First-principles data

LDA (VWN) run on PtCuAl6 [No. 123] finished: density of states within about 0.2 eV of the Fermi energy = 0.360 states/eV per atom
DFT (PBEsol) run on Au3AgSn3 [No. 8], on the lattice of Ni3AgSn3 finished: density of states within about 0.2 eV of the Fermi energy = 0.285 states/eV per atom